polar orthorhombic (Pca21) HfO2 with Al on 3.12% of the cation sites and P on 3.12% of the cation sites, stress-free, one quasi-random Hf30AlPO64 cell, lowest unconstrained path found for polarization reversal in 32 formula units by r2SCAN (remark: not checked against measurements; a more distorted form of the stress-free polar phase is lower) → switching barrier 31.1 meV per formula unit
wurtzite-structure AlN containing 8.33 at.% calcium and 8.33 at.% hafnium relative to total cations, (0001) film at +1% biaxial strain, one quasi-random Al40Ca4Hf4N48 cell, uniform polarization reversal through the layered hexagonal structure by r2SCAN (remark: not checked against measurements) → switching barrier 304.3 meV per formula unit, energy of the reversed state relative to the start, with the dopants left in place 14.3 meV per formula unit, spontaneous polarization (half the charge switched along c) 117.2 μC/cm²
Pca2₁ ZrO2 with 6.25% Er on cation sites, compensated by vacancies on 1.56% of O sites, (001) film at +2% biaxial strain, one quasi-random Zr30Er2O63 cell, uniform polarization reversal with oxygen crossing the cation planes, through Pbcm by r2SCAN+rVV10 (remark: not checked against measurements) → switching barrier 140.0 meV per formula unit, energy of the reversed state relative to the start, with the dopants left in place 2.9 meV per formula unit, spontaneous polarization (half the charge switched along c) 69.1 μC/cm²
wurtzite-structure GaN with 8.33% of its cation sites occupied by Fe, stress-free, one quasi-random Ga44Fe4N48 cell, uniform polarization reversal through the layered hexagonal structure by r2SCAN+rVV10 (remark: not checked against measurements; an electronic state is unsure) → switching barrier 449.5 meV per formula unit, energy of the reversed state relative to the start, with the dopants left in place 0.0 meV per formula unit
polar orthorhombic (Pca21) ZrO2 with Ba on 6.25% of the cation sites and compensating vacancies on 3.12% of the O sites, (001) film at -2% biaxial strain, one quasi-random Zr30Ba2O62 cell, lowest unconstrained path found for polarization reversal in 32 formula units by HSE06 on r2SCAN+rVV10 geometries (remark: not checked against measurements; the path passes a structure below both polar states) → switching barrier 12.8 meV per formula unit
Pca2₁ HfO2 with 6.25% Ca on cation sites, compensated by vacancies on 3.12% of O sites, (001) film at 0% biaxial strain, one quasi-random Hf30Ca2O62 cell, uniform polarization reversal with oxygen crossing the cation planes, through Pbcm by r2SCAN (remark: not checked against measurements) → switching barrier 165.9 meV per formula unit, energy of the reversed state relative to the start, with the dopants left in place 0.0 meV per formula unit, spontaneous polarization (half the charge switched along c) 65.6 μC/cm²
Pca2₁ ZrO2, (011) film at -3% biaxial strain, uniform polarization reversal with the polar and spacer layers swapping roles by r2SCAN+rVV10 (remark: not checked against measurements) → switching barrier 28.9 meV per formula unit, spontaneous polarization (half the charge switched along c) 59.6 μC/cm², spontaneous polarization (normal to the film) 43.4 μC/cm²
polar orthorhombic (Pca21) Hf0.5Zr0.5O2 with Si on 3.12% of the cation sites and Ce on 3.12% of the cation sites, stress-free, one quasi-random Hf15Zr15SiCeO64 cell, uniform polarization reversal with oxygen crossing the cation planes, through Pbcm by HSE06 on r2SCAN+rVV10 geometries (remark: not checked against measurements) → switching barrier 189.7 meV per formula unit